LAK on r2SCAN geometries run on F-43m AlSb host with beryllium incorporated at 1.56% of the aluminum lattice positions (2.7×10²⁰ cm⁻³), periodic array of neutral dopants, at the undoped r2SCAN+rVV10 lattice, no spin-orbit coupling (remark: not checked against measurements) finished: root-mean-square matrix element for hole scattering by dopants, multiplied by the cell volume, at wavevector transfer 0.44 Å⁻¹ and 0.16 eV from the band edge = 37 eV Å³
TASK on r2SCAN geometries run on BP (F-43m) with Mg on 6.25% of the B sites (2.7×10²¹ cm⁻³), periodic array of neutral dopants, at the undoped r2SCAN lattice, no spin-orbit coupling (remark: not checked against measurements) finished: root-mean-square matrix element for hole scattering by dopants, multiplied by the cell volume, at wavevector transfer 0.98 Å⁻¹ and 0.48 eV from the band edge = 160 eV Å³
r²SCAN run on F-43m ZnTe host with copper incorporated at 3.12% of the zinc lattice positions (5.6×10²⁰ cm⁻³), periodic array of neutral dopants, at the undoped r2SCAN+rVV10 lattice, no spin-orbit coupling (remark: not checked against measurements) finished: root-mean-square matrix element for hole scattering by dopants, multiplied by the cell volume, at wavevector transfer 0.52 Å⁻¹ and 0.21 eV from the band edge = 110 eV Å³